Compound  Space group  Case  expt.  Theory  Remark  Conduction band minimum below the vacuum level [eV]
Ga2AlAs3  P3m1  (11-20) surface, 6.0 Å film  -  PBEsol  -  4.96
alpha-quartz SiO2 (0001) surface  P3_121  t_film = 12.7 Å  SiO2 (amorphous): electron affinity = 0.9 eV (300 K, approximate)  HSEsol  -  4.29
trigonal B2NP (11-20) surface  P3m1  t_film = 4.3 Å  -  HSE06@PBE  -  4.88
rhombohedral ZnK4PAs (11-20) surface  R3m  t_film = 11.3 Å  -  PW91  -  1.61
α-Li3N (10-10) surface  -  t_film = 12.5 Å  -  PBE  -  1.85
trigonal Cd2SSe (11-20) surface  P3m1  t_film = 6.3 Å  -  PBE0@PBE  -  3.46
HfSSe  -  2D sheet  -  HSE06  doubtful  4.77
ZrSeS2  Pm  sheet, 2 layers  -  LDA  doubtful  5.24